orthorhombic Ti₄Ru₂Fe₄Ir₂Zn₃Ga [Fmm2, No. 42]; GGA-PBEsol; mean distance from Zn to its 8 nearest neighbours 2.568 Å